crystal & case & functional & remark & result \\
\hline
gas-phase DEA channel MgBr(OH) + e⁻ → MgBr⁻ + OH & - & CCSD(T)//ωB97X-D3(BJ) & not checked against measurements & thermochemical threshold energy at 0 K 3.03 eV \\
the reaction CH3CH2CH3* → CH3CH2CH2* + H* on Si-terminated MnP-type RhSi(011) (axes b < a < c) & - & harmonic transition-state theory on r2SCAN+rVV10//rev-vdW-DF2 & the same calculation in rev-vdW-DF2 missed its lab check on barriers & log10 of the forward rate constant in s⁻¹ (200 °C) 1.0; log10 of the forward rate constant in s⁻¹ (300 °C) 2.8; log10 of the forward rate constant in s⁻¹ (400 °C) 4.1; log10 of the backward rate constant in s⁻¹ (300 °C, per site at unit coverages) 0.1; log10 of the reaction probability per collision from the gas (300 °C) -8.9 \\
amorphous SiO₂ with 4.1 OH per 100 Å² of surface & tetrakis(dimethylamido)hafnium adsorbed on a full inhibitor layer of tris(dimethylamino)(methyl)silane (bound by SiMe(NMe2)3 + H* → SiC5H15N2* + C2H7N; 1.4 per nm²), less one molecule per cell,, 1.45 nm² cell, gas at 10 Pa & transition-state theory on rev-vdW-DF2//r2SCAN+rVV10 & not checked against measurements; one patch of a glass that a learned potential made; the slab has a lower form; with estimated vibrations & log10 of the equilibrium fractional coverage by the intact molecule, ignoring reactions (250 °C) -5.2 \\
SnF4(001) & reaction Sn* + F* + H2(g) → SnH* + HF(g) at a top Sn atom (originally bonded to 6 F), 1.65 nm² cell & HSE06-D3(BJ)//r2SCAN+rVV10 & not checked against measurements; a state may be metastable & reaction energy of the ligand's uptake -0.06 eV \\